Simulation summary

InGaZnO4 (amorphous, quench rate = 270 K/ps), Zn atom (bonded to 3 O; to 4 O without the defect; 2.52 Å from the defect) at an O vacancy holding one H (charge -1; as H on metal; the missing O was bonded to 1 In, 1 Ga and 2 Zn; nearest metals Ga at 1.9 Å, Zn at 2.4 Å, Zn at 2.5 Å, In at 2.9 Å and Ga at 3.4 Å) by LAK on r2SCAN geometries (remark: such values missed their lab check; a learned potential made the glass; it may ionize in a larger cell; metals trap two of the electrons, and in HSE06 such forms are almost never as stable as charge +1) => QCC C_Q for Zn-67 50.0 MHz